First-principles data

- free-standing Hf$_{0.5}$Zr$_{0.5}$O$_2$ slab (parent phase: monoclinic P21/c, orientation: (011), cation layers: 8), Hf and Zr ordered on alternate planes, 1 peroxide-forming O added to each side of the 38 Å² slab cell: r2SCAN+rVV10 (remark: not checked against measurements) average net cation charge from Bader analysis in cation layer 7, counted from the termination with the higher vacuum level 2.65 e, average net cation charge from Bader analysis in cation layer 8, counted from the termination with the higher vacuum level 2.60 e